Formula & Space group & Case & Theory & Work function [eV] \\
\hline
Mn2Fe2PdNi3 & P4/mmm & (110) surface, 9.3 Å film & r2SCAN meta-GGA & 4.5 \\
ScCu$_{4}$P$_{2}$ (11$\bar{2}$0) surface & R$\bar{3}$m, #166 & 5.9 Å film & DFT (PBEsol) & 4.7 \\